Computed values

Formula & Space group & Case & Functional & Shortest Al–N bond length at peak stress among bonds present in the unstrained crystal [Å] & Length of the longest original Al–N bond at the stress maximum [Å] & Shortest Sc–N bond length at peak stress among bonds present in the unstrained crystal [Å] & Length of the longest original Sc–N bond at the stress maximum [Å] \\
\hline
AlN & P6$_3$mc, hexagonal & ordered alloy with scandium at a site fraction x = 1/2 on the aluminum sublattice, wurtzite structure, neutral AlScN2 cell of symmetry P3m1, Sc fills whole (0001) planes, in shear on (10-10) along [-12-10], other stresses relaxed & r2SCAN meta-GGA & 1.87 & 2.05 & 2.02 & 2.16 \\